Computed values

PBEsol run on polar orthorhombic Hf0.5Zr0.5O2 (space group 29) with a cation-site Ce fraction of 9.38%, zero external stress, one special quasi-random Zr15Hf14Ce3O64 cell, domain-wall-free switching with interchange of the spacer and polar layers (remark: not checked against measurements) finished: energy of the switched state relative to the initial state, with the dopant sites unchanged = -0.1 meV per formula unit, spontaneous polarisation along c, taken as half the switched charge = 49.8 μC/cm2
r2SCAN+rVV10 run on polar orthorhombic (Pca21) HfO2 with Ca on 3.12% of the cation sites and compensating vacancies on 1.56% of the O sites, (001) film at +2% biaxial strain, one quasi-random Hf31CaO63 cell, uniform polarization reversal with the polar and spacer layers swapping roles (remark: not checked against measurements) finished: energy of the switched state relative to the initial state, with the dopant sites unchanged = 10.3 meV per formula unit, spontaneous polarisation along c, taken as half the switched charge = 43.3 μC/cm2